| compound | system | method | shortest bond length from W to F [Å] | longest bond length from W to F [Å] | bond length from W to hydroxide [Å] |
|---|---|---|---|---|---|
| aqueous [WF4(OH)2]²⁻ | octahedral, triplet | B3LYP-D4/C-PCM with no outer waters | 2.023 | 2.052 | 1.984 |